Computed values

When trigonal lithium hexafluorozirconate is calculated with PET-OMAD-S (machine-learned potential), the elastic constant C44 is 44.74 GPa, the Poisson's ratio (Hill average) is 0.242, the longitudinal speed of sound in a polycrystal is 5.404 km/s, the transverse speed of sound in a polycrystal is 3.154 km/s and the elastic Debye temperature is 467.7 K. When Eu2Zn7Al (space group No. 115) is calculated with SevenNet-0 (machine-learned potential), the elastic constant C44 is 17.33 GPa, the Poisson's ratio (Hill average) is 0.393, the longitudinal speed of sound in a polycrystal is 3.188 km/s, the transverse speed of sound in a polycrystal is 1.338 km/s and the elastic Debye temperature is 166.9 K. We ran MACE-MPA-0 (machine-learned potential) on Hf5Mn4Cu (space group No. 123) and found that its elastic constant C44 is 68.29 GPa, its Poisson's ratio (Hill average) is 0.260, its longitudinal speed of sound in a polycrystal is 4.229 km/s, its transverse speed of sound in a polycrystal is 2.407 km/s and its elastic Debye temperature is 315.1 K. We ran PBEsol on In3PAs2 (space group No. 164) and found that its elastic constant C44 is 42.35 GPa, its Poisson's ratio (Hill average) is 0.326, its longitudinal speed of sound in a polycrystal is 4.147 km/s, its transverse speed of sound in a polycrystal is 2.106 km/s and its elastic Debye temperature is 251.4 K.